Sr₂Au₄AgSn₃ (P4̄m2), neutral Sr antisite on the Sn site (5-fold site), 30-atom cell, from the pure elements
functional: r²SCAN+SOC
remark: doubtful: it includes the strain energy of another functional's geometry
formation energy E_f: 0.4 eV

ScHf₅N₆ (C2/m), neutral Sc antisite on the Hf site (site 2 of 3), 36-atom cell, from the pure elements
functional: PET-OMat-S (machine-learned potential)
formation energy E_f: -0.7 eV